Calculated properties

[PBE] In6MoO12 in R-3: electron effective mass m* = 0.26 m₀
[PBE] thallium arsenic selenide (Tl₃AsSe₃) in R3m, biaxially strained by +2% in the (101̄0) plane, cell otherwise fixed: electron effective mass m* = 0.42 m₀